First-principles data

[HSE03+SOC] tetragonal Pd3PtAu2Zn2 (space group I4mm): D(E) averaged from about 0.4 eV below to about 0.4 eV above EF = 0.247 states/eV per atom
[GGA-PBEsol] tetragonal CuO (space group P4_2/mmc), F dopant on an O site, doped with 12.5% fluorine: D(E) averaged from about 0.4 eV below to about 0.4 eV above EF = 0.608 states/eV per atom
[GGA-PBEsol] rhombohedral Zr2TiVC4 (space group R3m), (11-20) facet, 7.9 Å thick: work function = 3.66 eV
[PBE0] chalcopyrite AgAlSe2 (space group I-42d), Ta substituting for Al, 1 in 8: calculated HOMO-LUMO energy gap ΔEHL = 1.258 eV, total spin moment ms of the cell = 2 μ_B, largest on-site spin moment = 1.220 μ_B